First-principles data

According to r2SCAN, Hf substituting for Y in Y3Ni6Al2 (space group Im-3m) (1 in 12) has an a-axis lattice constant of 8.849 Å, a mean dopant-site bond length (CN = 12) of 2.887 Å and a volume change per atom of -1.095 %. According to SCAN+rVV10, a neutral vacant Sb site (Va_{Sb}) (site 2 of 3) in Ga7P4Sb3 (space group Cm, No. 8) (42-atom cell, from the pure elements) (remark: doubtful: it includes the strain energy of another functional's geometry) has an E_f of 2.33 eV. At the PET-OMat-S (machine-learned potential) level, Sr4Mg4GaSn3 (space group Pm, No. 6) shows an average volume per atom of 29.5 Å^3/atom. According to r2SCAN, the (010) facet of ordered MoSi1.5Ge0.5 (space group Amm2, No. 38) (6.8 Å film) has a surface energy of 2.14 J m-2. At the r2SCAN level, CoPt2Ni (space group R-3m, No. 166) shows a formation energy of -0.09 eV atom⁻¹. According to optB88-vdW, Al substituting for Ge (site 5 of 8) in Sn3Ge8Si3 (space group Cm) (1 in 16) (remark: doubtful: it includes the strain energy of another functional's geometry) has an energy of substitution of -0.18 eV. At the r²SCAN-L level, AuCu2GaS4 (space group I-42m, No. 121) shows an electronic density of states near the Fermi level (within about 0.4 eV) of 0.604 states/eV per atom. At the HSE06 level, the (100) surface of LiInS2 (space group Pna21) (6.9 Å film) shows a calculated electronic band gap of 2.90 eV. When bulk LiInS2 (Pna21) is measured, the band gap is 3.57 eV (298 K). According to HSE06, the (11-20) surface of Al2BP2As (space group P3m1) (5.5 Å film) has a calculated minimum direct band gap of 0.450 eV. According to r2SCAN, PtAu3B4 (space group C222, No. 21) has a 589 nm reflectivity of 37.62 %, an index of refraction at 589 nm of 1.411, an imaginary part of the refractive index at 589 nm of 1.798, an index of refraction at 193 nm of 1.682 and an imaginary part of the refractive index at 193 nm of 1.671. At the r2SCAN level, the (010) facet of Ti2N2O (space group Cmc21, No. 36) (9.0 Å film) shows a calculated electronic band gap of 2.44 eV. According to r²SCAN+rVV10, a two-dimensional crystal of Zr3S2Se4 has an electron affinity χ of 5.18 eV. At the HSE06 level, Mo substituting for Zr in Zr2Zn3In3 (space group Pmmm) (1 in 8) shows an energy of substitution of 2.41 eV. At the HSE06 level, Nb2FeB2 (space group P4/mbm, No. 127) shows an electronic density of states near the Fermi level (within about 0.4 eV) of 0.239 states/eV per atom, a spin polarization ratio near the Fermi energy of -8.55 % and a maximum spin magnetic moment on a single atom of 2.874 μB. According to PBEsol, the (010) facet of InSb2Se (space group P-1, No. 2) (20.9 Å film) (remark: doubtful: the cells may differ in a second way, such as a distortion that only some of them made, so their differences needn't come from the stated change) has a calculated electronic band gap of 0.49 eV. At the SevenNet-l3i5 (machine-learned potential) level, the (010) surface of MnVSb2O8 (space group Cmmm) (9.8 Å film) shows a surface energy of 0.46 J m-2. According to WC, the (010) facet of Mn2Fe2Co (space group Fmmm, No. 69) (3.9 Å film) has an electronic density of states near the Fermi level (within about 0.2 eV) of 1.101 states/eV per atom, a spin polarization ratio near the Fermi energy of -20.34 % and a maximum spin magnetic moment on a single atom of 2.548 μB. At the PET-OMat-S (machine-learned potential) level, the (110) facet of Mn2FePtNi2 (space group P4mm, No. 99) (7.7 Å film) shows a surface energy of 1.92 J m-2. According to r2SCAN, a substitutional C impurity at the N site (C_{N}) (next to 2 Ti and 4 V) in Zr2Ti3V3N4 (space group Pm, No. 6) (1 in 8) has an a-axis lattice constant of 5.041 Å, a unit-cell edge length b of 3.038 Å, a lattice parameter c of 9.858 Å, a mean dopant-site bond length (CN = 6) of 2.066 Å and a volume change per atom of 0.955 %. According to MACE-MPA-0 (machine-learned potential), a neutral vacant As site (Va_{As}) (site 1 of 3) in Ga6AlAs7 (space group R3, No. 146) (42-atom cell, from the pure elements) has an E_f of 2.72 eV. At the WC level, a substitutional Bi impurity at the Cu site (Bi_{Cu}) (site 2 of 2) in famatinite-type Cu3SbSe4 (1 in 24) (remark: doubtful: it includes the strain energy of another functional's geometry) shows an energy of substitution of 0.51 eV. At the r²SCAN+rVV10 level, a substitutional Fe impurity at the Cu site (Fe_{Cu}) in Ba2CuZn (space group P63/mmc, No. 194) (1 in 8) (remark: doubtful) shows a spin polarization ratio near the Fermi energy of 2.65 % and a total spin moment ms of the cell of 3.155 μB. At the PBEsol level, the (010) facet of HfZr2TiN4 (space group C2/m, No. 12) (6.3 Å film) shows a surface energy of 2.93 J m-2. According to BEEF-vdW, the (101) surface of Ba5CaMg4 (space group P4/mmm) (8.4 Å film) (remark: doubtful: it includes the strain energy of another functional's geometry) has a surface energy of 0.50 J m-2. According to PBEsol, a substitutional Ni impurity at the Ru site (Ni_{Ru}) in Sc3RuAl2 (space group P4/mmm, No. 123) (1 in 4) has an electronic density of states near the Fermi level (within about 0.4 eV) of 0.461 states/eV per atom. At the r²SCAN+D3(BJ) level, a neutral vacant Pd site (Va_{Pd}) (next to 8 Cu and 4 Pd) in Pd3Cu5 (space group Cmmm, No. 65) (32-atom cell, Cu-rich) (remark: doubtful: it includes the strain energy of another functional's geometry) shows an E_f of 1.48 eV. At the SevenNet-0 (machine-learned potential) level, ordered Hf0.6Zr0.4C (space group I4/mmm, No. 139) shows a C44 of 122.3 GPa, a ν (Hill average) of 0.247, a polycrystalline longitudinal elastic wave velocity vl of 6.708 km s⁻¹, a polycrystalline transverse sound velocity of 3.888 km s⁻¹ and a θD from elastic constants of 548.9 K. At the PBEsol level, the (100) facet of SrRuGe3 (space group I4mm, No. 107) (13.3 Å film) shows a work function of 3.85 eV. According to r²SCAN+rVV10, a substitutional Re impurity at the Fe site (Re_{Fe}) (next to 8 Fe) in triiron aluminide (space group Fm-3m, No. 225) (1 in 24) (remark: doubtful: it includes the strain energy of another functional's geometry) has an energy of substitution of 0.94 eV. At the LDA level, the (101) facet of RuCuAl4 (space group P4/mmm, No. 123) (13.4 Å film) (remark: doubtful: it includes the strain energy of another functional's geometry) shows a surface energy of 1.39 J m-2. At the DSH level, a neutral Zn-on-Mg antisite (Zn_{Mg}) (site 2 of 2) in ordered Mg0.75Zn0.25O (space group C2/c, No. 15) (32-atom cell) shows a calculated largest energy gap near the Fermi level of 6.586 eV and a calculated HOMO-LUMO gap of 6.586 eV. According to HLE17, a substitutional Co impurity at the Cu site (Co_{Cu}) in 3R delafossite YCuO2 (1 in 7) has a total spin moment ms of the cell of 1.997 μB and a maximum spin magnetic moment on a single atom of 1.973 μB.